First-principles data

At the rev-vdW-DF2//r2SCAN+rVV10 level, the reaction N-H* + SiMe2Cl2 → N-SiMe2Cl* + HCl (first ligand exchange) on β-Si$_{3}$N$_{4}$(0001) surface with 6.0 NH$_{2}$/nm² and 6.0 NH/nm² (periodic cell with a 1.50 nm² cross section) (remark: r2SCAN+rVV10 missed its lab check on barriers; other bonds change too) shows a reverse barrier (from the adsorbed products) of 1.21 eV and an overall barrier (largest rise from any state to a later one, desorption included) of 1.01 eV.